DFT results

| Crystal | Case | Functional | Remark | Isotropic ¹³⁹La hyperfine coupling a [MHz] | Axial ¹³⁹La hyperfine coupling b (A∥ = a + 2b) [MHz] |
|---|---|---|---|---|---|
| A-lanthanum oxide | pair made of a hydrogen interstitial and a hydrogen interstitial, charge -1, spin 1/2, about C2 symmetry, nucleus: La with 7 O at 2.35 to 2.74 Å, 4.8 Å from the atom with the most spin, mean of 2 alike | r²SCAN on HSE06 geometries | this charge is never the stable one; the isotropic part lacks core polarization | 26.4 | 3.94 |